First-principles data

Calculations on ZB InAs with r2SCAN yield an a-axis length of 6.107 angstrom. Experimentally, InAs (F-43m) has a = 6.07 Å (zincblende, 298 K).
With PBEsol, we obtain for Ta substituting for Hf in GeHfO3 [R3m] (1 in 9) an a-axis length of 5.767 angstrom, a lattice parameter c of 7.209 angstrom, an average distance from the dopant site to its 6 nearest neighbors of 2.055 angstrom and a volumetric strain based on volume per atom of -0.763 %.
Calculations on tungsten at the titanium position (W(Ti)) in D022 Al3Ti (1 in 9) with r2SCAN yield an a-axis length of 3.815 angstrom, a lattice parameter c of 8.531 angstrom, an average distance from the dopant site to its 12 nearest neighbors of 2.805 angstrom and a volumetric strain based on volume per atom of -0.836 %.
With r2SCAN+D3(BJ), we obtain for lutetium at the titanium position (Lu(Ti)) in 1T-TiSe2 [P-3m1] (5.56% Lu) an a-axis length of 3.560 angstrom, a lattice parameter c of 6.019 angstrom, an average distance from the dopant site to its 6 nearest neighbors of 2.700 angstrom and a volumetric strain based on volume per atom of 1.119 %.